Computed values

According to r2SCAN meta-GGA, Si₂GeO₆ in #46 has a computed band gap Eg of 5.4 eV. At the BEEF-vdW level, Sn_{Sb} (site 1 of 2) in Ca₈Sb₅Te in #82 (1-in-10 replacement) (remark: doubtful: the average over energy may be far from the value at the Fermi level itself, and can even change the other way) shows a density of electronic states g(E) within roughly 0.4 eV on either side of the Fermi level of 0.385 states/eV per atom. According to DFT (PBEsol), AlIn₃Sc₂N₆ in #157 has a Voigt–Reuss–Hill shear modulus of 54.78 GPa, a Young's modulus (Voigt–Reuss–Hill average) of 146.4 GPa, an elastic constant C11 of 234.1 GPa and an elastic constant C12 of 126.1 GPa. According to r2SCAN meta-GGA, Al₂GaP₃(110) surface in #20 (5.2-Å-thick slab) has a VBM depth below vacuum of 6.0 eV. According to r2SCAN meta-GGA, ZnCd₂S₂Se in #36 has a computed band gap Eg of 1.7 eV. At the HSE03 level, the (11-20) surface of MgCd2Zn2Se5 in R3m (4.1 Å film) shows an EA of 3.4 eV. According to DFT (PBEsol), Co_{Fe} in Zn₆Fe in #225 (1-in-4 replacement) has a density of electronic states g(E) within roughly 0.4 eV on either side of the Fermi level of 0.360 states/eV per atom, a spin polarization near EF of 1.04 %, a total spin moment ms of the cell of 4.72 μB and a maximum spin magnetic moment on a single atom of 1.499 μB. According to DFT (PBEsol), Ni₃GeSi in #187 has a formation energy per atom of -0.5 eV atom⁻¹.